Simulation summary

Task: estimate the DFT (r2SCAN) result for KH₂PO₄ (KDP) in P2₁/c.
Answer: B0 26 GPa
Measurements on KH2PO4 (tetragonal, I-42d) find a bulk modulus of 27 GPa (298 K, Reuss value from single-crystal elastic constants).

Q: What does DFT (r2SCAN) give for ZnAg₃Sc₄ in P4/mmm?
A: The free-carrier plasma frequency is 4.27 eV, the root-mean-square Fermi velocity is 4.54 ×10⁵ m/s, the ρλ is 12.6 ×10⁻¹⁶ Ω m², the minimum plasma frequency is 3.50 eV, the Drude plasma energy (maximum over directions) is 4.61 eV and the ρ0λ along the best axis is 11.0 ×10⁻¹⁶ Ω m².